Calculated properties

Task: estimate the r2SCAN meta-GGA result for a sheet of GaBNP.
Answer: VBM depth below vacuum 5.54 eV

Q: What does DFT (PBEsol) give for rhombohedral Pu₂ZnGa₃ [R3̄m]?
A: The net magnetization is 1.78 Bohr magnetons per atom.

Q: What does r2SCAN+SOC give for W_{Zr} (next to 6 C) in trigonal Zr₈In₂C₃N₃ [P3̄m1] (site fraction 1/24) (remark: doubtful: it includes the strain energy of another functional's geometry)?
A: The substitution energy E_sub is 2.24 eV.

Task: estimate the SevenNet-l3i5 (machine-learned potential) result for Bi_{Ca} in tetragonal CsCaHF₂ [P4/mmm] (site fraction 1/6).
Answer: substitution energy E_sub 5.58 eV

Task: estimate the rev-vdW-DF2 result for tetragonal Ni₃Ge(100) [I4/mmm] (t_film = 5.4 Å).
Answer: density of states within about 0.2 eV of the Fermi energy 1.184 states/eV per atom

Q: What does PET-MAD-S 1.6 (machine-learned potential) give for Hf7TiRu2 [P1]?
A: The transverse acoustic velocity v_T in polycrystalline form is 2.067 km s⁻¹ and the θ_D from the mean sound velocity is 254.8 K.

Task: estimate the r2SCAN meta-GGA result for Se_{S} in orthorhombic KNaS [Pnma] (site fraction 1/8).
Answer: substitution energy E_sub 0.02 eV

Task: estimate the BLYP result for v_{Pd}[0] (site 3 of 5) in orthorhombic ordered Ba₀.₅Ca₀.₅Pd₅ [Pmmm] (calculated in a cell of 24 atoms).
Answer: density of states within about 0.4 eV of the Fermi energy 0.871 states/eV per atom

Task: estimate the r2SCAN+SOC result for trigonal Rh₂In₃(0001) [P3̄m1] (t_film = 10.9 Å).
Answer: workfunction 4.41 eV

Task: estimate the r2SCAN meta-GGA result for Au substituting for Ge in NbGe2 [P3212] (1 in 18).
Answer: lattice parameter a 4.985 Å, c-axis length 6.820 Å, average of the 10 shortest interatomic distances from the doping site 2.813 Å and relative change in volume per atom 0.935 %

Q: What does M06-SX give for Hᵢ[0] in trigonal Mn₂RuC₆N₆ [P3̄1m] (calculated in a cell of 30 atoms)?
A: The computed max. energy gap near E_F is 2.641 eV, the computed HOMO-LUMO gap is 2.641 eV, the total magnetization of the cell is 1 μB and the largest local magnetic moment (spin contribution) is 4.625 μB.

Task: estimate the WC result for the (100) surface of orthorhombic KAuO₂ (potassium aurate) [Cmcm] (t_film = 8.7 Å).
Answer: EA 2.66 eV

Q: What does r2SCAN+SOC give for cubic MgHfRhGa [F4̄3m]?
A: The density of states within about 0.4 eV of the Fermi energy is 0.423 states/eV per atom.

Q: What does DFT (PBEsol) give for orthorhombic SrRh₂B₂(010) [Fddd] (t_film = 7.0 Å)?
A: The workfunction is 3.90 eV.

Q: What does HSE03 give for orthorhombic Al₂Co₂Ni₂CuAg [Cmmm]?
A: The computed E_g is 0.00 eV.

Q: What does PET-OMat-S (machine-learned potential) give for orthorhombic Ni₈InSn₂ [Immm]?
A: The formation energy is -0.09 eV/atom.

Task: estimate the DFT (PBEsol) result for W substituting for In (site 1 of 2) in InSb-IV [Cmcm] (1 in 12) (remark: doubtful: the cells may differ in a second way, such as a distortion that only some of them made, so their differences needn't come from the stated change).
Answer: average of the 8 shortest interatomic distances from the doping site 2.907 Å and relative change in volume per atom -2.748 %

Task: estimate the PBEsol+DMFT result for Va_{O}[0] (next to 1 V and 1 W) in tetragonal VNbW₂O₁₀ [P4mm] (calculated in a cell of 28 atoms).
Answer: max. long-lived d moment (PM state) 2.787 μB and max. d-shell μ_inst 2.922 μB

Task: estimate the r2SCAN50 result for Br_{Te} in wurtzite magnesium telluride (site fraction 1/18) (remark: doubtful: the k-mesh, or the interpolation on it, may be too coarse).
Answer: computed max. energy gap near E_F 3.431 eV, total magnetization of the cell 1 μB and largest local magnetic moment (spin contribution) 0.024 μB
Measurements on undoped MgTe (β, wurtzite, P63mc) find a band gap of 3.49 eV (direct).

Task: estimate the HSE06 hybrid DFT result for Co26Pb [Fm-3m].
Answer: density of states within about 0.4 eV of the Fermi energy 0.396 states/eV per atom, spin polarization near E_F -43.20 % and largest local magnetic moment (spin contribution) 2.001 μB

Q: What does MS1 give for rhombohedral LaPdAuIn [R3m] (remark: doubtful: it includes the strain energy of another functional's geometry)?
A: The formation energy is -0.79 eV/atom.

Task: estimate the HSE06 hybrid DFT result for hexagonal MoZn₃(0001) [P6₃/mmc] (t_film = 15.5 Å).
Answer: workfunction 4.52 eV

Q: What does HSE06+BSE give for monoclinic Ag₅F₃Br₂(100) [C2/m] (t_film = 5.1 Å)?
A: The binding energy E_b of the lowest-energy direct exciton is 1.244 eV and the E_opt (first bright exciton) is 1.454 eV.

Task: estimate the DFT (PBEsol) result for tetragonal LaCo₂As₂(101) [I4/mmm] (t_film = 7.5 Å).
Answer: workfunction 4.34 eV